{"formula": "hexagonal Ta4B7P", "sg": "P6/mmm", "case": "large pair separation", "xc": "r²SCAN", "minimum P–P separation [Å]": 3.614}
{"formula": "tetragonal CuAuMg4", "sg": "I422", "case": "Mg_Cu (q = 0), 48 atoms/cell", "xc": "r²SCAN+SOC", "density of states N(E) averaged over approximately E_F ± 0.4 eV [states/eV per atom]": 0.328}
{"formula": "Ti8Ir2Ga", "sg": "C2/m", "xc": "HISS", "computed electronic band gap [eV]": 0.00}
{"formula": "tetragonal VTiGe", "sg": "I4/mmm", "case": "(001) face, thickness t = 6.9 Å", "xc": "HSE", "computed electronic band gap [eV]": 0.00}